First-principles data

Calculations on ordered Al0.5Ga0.5Sb (P-4m2, #115) with PET-MAD-S 1.6 (machine-learned potential) yield a highest zone-center phonon frequency of the computed cell of 322.0 cm^-1 and a ΔE_mix vs. F-43m GaSb and F-43m AlSb of 5.669 meV/atom.